DFT results

| crystal | case | theory | remark | segregation energy relative to the slab center (negative = favorable) [eV per Ti] |
|---|---|---|---|---|
| m-ZrO2 (111) slab in vacuum (P21/c, 6 cation layers) | bare, doped with 1 Ti for Zr per 49 Å² cell, dopants in the outermost cation layer | r2SCAN+rVV10 | this method missed its lab check | -0.260 |
| freestanding (001)-oriented antipolar Pbca HfO2 thin film with a thickness of 6 cation layers | indexed on a 10.0 × 5.2 × 5.0 Å cell, bare, doped with 1 Ti for Hf per 52 Å² cell, dopants in the outermost cation layer | one-shot HSE06 on r2SCAN+rVV10 orbitals and geometries | the same calculation in r2SCAN+rVV10 missed its lab check | -1.067 |
| substrate-free SnO2 film (tetragonal rutile, P42/mnm) with (110) orientation and 6 layers of cations | 2×1 cell, bare, doped with 1 Ti for Sn per 43 Å² cell, dopants in the second cation layer | one-shot HSE06 on r2SCAN+rVV10 orbitals and geometries | the same calculation in r2SCAN+rVV10 missed its lab check | -0.082 |